Simulation summary

Q: What does r2SCAN+rVV10 give for the etch step (*N)3SiF + Cl(g) → (*N)2SiClF + *N• (Cl• breaking the Si-N back bond, from the Si side) on amorphous Si₃N₄ surface with 4.3 F/nm² and 4.3 NH/nm² (site Si initially bonded to F (1.58 Å), N (1.73 Å), N (1.77 Å) and N (1.80 Å), breaking the 1.80 Å bond, 1.16 nm² cell) (remark: its edge-sharing tetrahedra may be unusually reactive; one patch of a glass that a learned potential made; one site of one small amorphous model; the surface is metastable, as it has a lower form)?
A: The d(Si–Cl) of the new bond in the product is 2.04 Å.

Task: estimate the r2SCAN+rVV10 result for the etch step Cl(g) → Cl (on its neighbour Si), with none of the surface's bonds parted (the first reaction of Cl• near the Si-Si back bond of (*GeCl)(*Si)2SiCl) on Si₀.₅Ge₀.₅(100) 2×1 with a single Cl bonded to each dimer atom (near the site: one Si atom starts bonded to Si at 2.35, Ge at 2.38, Ge at 2.40, Ge at 2.40 Å, 1.22 nm² cell) (remark: its electronic state is in doubt; one random arrangement of the alloy).
Answer: bond length of the newly formed Si–Cl bond in the product state 2.15 Å